* triclinic rubidium manganese oxide Rb₃MnO₃ [P1̄]: DFT (r2SCAN) largest atomic magnetic moment 2.98 Bohr magnetons, volume magnetization μ_0M 0.00 T, magnetic energy difference ΔE = E_other − E_FM (lowest-energy other order) -48.2 meV per magnetic atom